Crystal & Functional & Remark & Adsorption Gibbs free energy ΔG$_{ads}$(T, p) at T = 200 °C and p = 10 Pa, harmonic approximation [eV] & Adsorption Gibbs free energy ΔG$_{ads}$(T, p) at T = 300 °C and p = 10 Pa, harmonic approximation [eV] & Adsorption Gibbs free energy ΔG$_{ads}$(T, p) at T = 400 °C and p = 10 Pa, harmonic approximation [eV] \\
\hline
CH$_{4}$/Mo(110) & r2SCAN+rVV10//rev-vdW-DF2 & the same calculation in rev-vdW-DF2 missed its lab check on binding energies & 0.61 & 0.76 & 0.90 \\
MoF$_{4}$ on tetragonal MoSi$_{2}$(112) with Si termination & r2SCAN+rVV10//rev-vdW-DF2 & the same calculation in rev-vdW-DF2 missed its lab check on binding energies; some starts fell apart, so it may be short-lived & -1.89 & -1.60 & -1.31 \\